{"compound": "SnGe7", "space_group": "P-43m", "method": "DFT (r2SCAN)", "ρ_calc [g cm⁻³]": 5.35, "energy relative to competing phases [meV/atom]": 35, "E_coh per atom [eV/atom]": 3.77, "total DOS at the Fermi energy [per eV per atom]": 0.01}
{"compound": "WThGe₂", "space_group": "No. 62", "method": "r2SCAN+rVV10", "ρ_calc [g cm⁻³]": 11.52, "energy relative to competing phases [meV/atom]": 186, "E_coh per atom [eV/atom]": 6.05, "total DOS at the Fermi energy [per eV per atom]": 0.63}
{"compound": "Al₇LuGe₈O₂₈", "space_group": "No. 1", "system": "spin polarisation off", "method": "hybrid DFT (HSE06)", "ρ_calc [g cm⁻³]": 4.45}
{"compound": "Be₂Mo₂Ta", "space_group": "No. 127", "method": "DFT (r2SCAN)", "ρ_calc [g cm⁻³]": 10.07, "energy relative to competing phases [meV/atom]": 6, "E_coh per atom [eV/atom]": 5.64, "total DOS at the Fermi energy [per eV per atom]": 0.32}
{"compound": "ZnCu₂", "space_group": "No. 164", "method": "DFT (r2SCAN)", "ρ_calc [g cm⁻³]": 8.77, "energy relative to competing phases [meV/atom]": 50, "E_coh per atom [eV/atom]": 3.12, "total DOS at the Fermi energy [per eV per atom]": 0.26}
{"compound": "Pd₆Sr₂Sb", "space_group": "No. 12", "method": "r2SCAN+rVV10", "ρ_calc [g cm⁻³]": 8.71, "energy relative to competing phases [meV/atom]": 39, "E_coh per atom [eV/atom]": 4.30, "total DOS at the Fermi energy [per eV per atom]": 0.50}
{"compound": "IrRu₂O₆", "space_group": "No. 150", "method": "DFT (r2SCAN)", "ρ_calc [g cm⁻³]": 8.69, "energy relative to competing phases [meV/atom]": 93, "E_coh per atom [eV/atom]": 5.11, "total DOS at the Fermi energy [per eV per atom]": 0.36}
{"compound": "AgTiZr", "space_group": "No. 129", "method": "DFT (r2SCAN)", "ρ_calc [g cm⁻³]": 7.18, "energy relative to competing phases [meV/atom]": 23, "E_coh per atom [eV/atom]": 4.47, "total DOS at the Fermi energy [per eV per atom]": 0.66}